Calculations on one impact of a neutral 15 eV He atom on pristine W(100) (incident along the normal, on a line that passes 0.42 Å from W at the top and 1.76 Å from W 1.5 Å below the top, slab at 0 K, at the moment of the greatest force on the projectile) with r2SCAN molecular dynamics (remark: one trajectory, not a mean) yield a force on the projectile of 60.8 eV/Å, a distance from the projectile to the nearest W atom of 1.12 Å, a depth of the projectile (below the host's highest atom, negative above it) of -1.01 Å and a kinetic energy of the projectile of 1.80 eV.
Calculations on one impact of a neutral 6.8 eV Xe atom on bare Pt(111) (incident at 45° from the normal, on a line that passes 0.94 Å from Pt at the top and 1.90 Å from Pt at the top, slab at 0 K, at the moment of the greatest force on the projectile) with r2SCAN molecular dynamics (remark: one trajectory, not a mean) yield a force on the projectile of 6.4 eV/Å, a distance from the projectile to the nearest Pt atom of 2.31 Å, a depth of the projectile (below the host's highest atom, negative above it) of -2.06 Å and a kinetic energy of the projectile of 4.84 eV.
With r2SCAN molecular dynamics, we obtain for one impact of a neutral 50 eV Ar atom on p(2×2)-reconstructed clean Si(100) with buckled dimers (incident at 30° from the normal, on a line that passes 0.40 Å from Si 0.7 Å below the top and 1.33 Å from Si 1.4 Å below the top, slab at 0 K, at the moment of the greatest force on the projectile) (remark: one trajectory, not a mean) a force on the projectile of 81.7 eV/Å, a distance from the projectile to the nearest Si atom of 1.35 Å and a kinetic energy of the projectile of 22.46 eV.